DFT results

formula  space group  system  theory  remark  substitutional energy [eV]
Ge2Si3C3  Pm  B substituting for Ge (site 2 of 2), 1 in 8  r2SCAN  doubtful  -0.75
Hf2RhAl3  R-3m, #166  Fe atom occupying a Rh lattice site, 1-in-4 replacement  PET-OMat-S (machine-learned potential)  -  1.44
V3Co2Ga2  R-3m, #166  Ta atom occupying a vanadium lattice site (next to 4 Co, 6 Ga and 4 V), 1-in-12 replacement  PBEsol  -  0.80
alpha-Mg2C3  -  Ga atom occupying a Mg lattice site, 1-in-12 replacement  r2SCAN  -  2.65
Ta2Nb2Ru  I4/mmm, #139  Hf atom occupying a Ta lattice site, 1-in-10 replacement  r2SCAN  -  -0.19
NbW7  P4/mmm  Mo substituting for W (site 4 of 4), 1 in 28  SevenNet-l3i5 (machine-learned potential)  -  -0.17
VWMoMn  F-43m  Ti substituting for V, 1 in 8  MACE-MPA-0 (machine-learned potential)  -  -0.55
Ti3VFe4  P4/mmm, #123  Co atom occupying a Fe lattice site (8-fold site), 1-in-16 replacement  PBEsol  -  0.16
MoP2  Cmc2_1, #36  Se atom occupying a Mo lattice site, 1-in-12 replacement  SG4  doubtful: it includes the strain energy of another functional's geometry  4.47
K2LiGaAs2  Cmce, #64  Zn atom occupying a Ga lattice site, 1-in-4 replacement  HSE06  doubtful: it includes the strain energy of another functional's geometry  1.01
In4Ga2AlP7  R3m, #160  Cd atom occupying an In lattice site (site 3 of 4), 1-in-12 replacement  HSE06  -  1.34
Co2GeSi  R3, #146  Cu atom occupying a Ge lattice site (site 2 of 2), 1-in-8 replacement  PBEsol  doubtful  0.91
Cd5Hg3Se2Te6  Pmm2, #25  P atom occupying a Te lattice site (site 2 of 4), 1-in-12 replacement  PBEsol  -  1.21
InAl2BP4  R3m, #160  Sn atom occupying an Al lattice site (site 1 of 2), 1-in-8 replacement  r2SCAN  -  2.30
YScSb2  R-3m  Ge substituting for Sb, 1 in 14  PBEsol  -  0.86
TiPt4Pd3Si8  Pm, #6  Co atom occupying a Pt lattice site (site 3 of 4), 1-in-8 replacement  r2SCAN  -  0.81
CoSi  P2_1/c, #14  Mn atom occupying a Co lattice site, 1-in-16 replacement  BEEF-vdW  doubtful: it includes the strain energy of another functional's geometry  0.52
γ-Nb4N3  I4/mmm  Ta substituting for Nb (5-fold site), 1 in 20  r2SCAN+SOC  doubtful: it includes the strain energy of another functional's geometry  0.14
Ti6MnIn2  P-62m, #189  Zn atom occupying an In lattice site, 1-in-6 replacement  LDA  doubtful: it includes the strain energy of another functional's geometry  0.47
La6Rh4Pd  I-42m, #121  Ni atom occupying a Pd lattice site, 1-in-4 replacement  PET-OMat-S (machine-learned potential)  -  0.91
BaCu3O4  Cmmm, #65  Ge atom occupying a Cu lattice site (site 2 of 2), 1-in-12 replacement  r2SCAN  -  -0.14
Sr2SnSe4  Ama2, #40  Cl atom occupying a Se lattice site (4-fold site), 1-in-16 replacement  HSE06  doubtful: it includes the strain energy of another functional's geometry  -0.14
Ti6Pt7Al16  Fm-3m, #225  Nb atom occupying a Ti lattice site, 1-in-6 replacement  HSE06  -  0.39
Li2AgInCl6  R3, #146  Hg atom occupying an In lattice site, 1-in-4 replacement  MACE-MPA-0 (machine-learned potential)  -  2.32
La3LuO6  Pm, #6  S atom occupying an O lattice site (site 1 of 6), 1-in-18 replacement  HSE06  doubtful: two programs disagree under PBEsol  2.32
Pb2ZrTiO6  R3m  Au substituting for Pb (site 2 of 2), 1 in 8  PBEsol  -  4.12
W2Ir5Pt  Amm2, #38  Ag atom occupying an Ir lattice site (site 2 of 3), 1-in-20 replacement  r2SCAN  -  1.98
9R-BaRuO3  R-3m, #166  Pb atom occupying a Ru lattice site (site 2 of 2), 1-in-6 replacement  GAM  doubtful: it includes the strain energy of another functional's geometry  0.76
CsPbBr3  Cmcm, #63  Cl atom occupying a Br lattice site (4-fold site), 1-in-18 replacement  HSE06  doubtful: it includes the strain energy of another functional's geometry  -0.23
RuCu4Al10  I4/mmm  Sn substituting for Al (site 1 of 3), 1 in 20  r2SCAN+SOC  doubtful: it includes the strain energy of another functional's geometry  0.58
Zr2Ti2Se5Te3  P1, #1  Bi atom occupying a Te lattice site (site 2 of 3), 1-in-9 replacement  optB88-vdW  doubtful: it includes the strain energy of another functional's geometry  1.52
In2Ga6Se7S  -  I atom occupying a Se lattice site (site 1 of 7) in a sheet, 1-in-14 replacement  MACE-MPA-0 (machine-learned potential)  -  0.61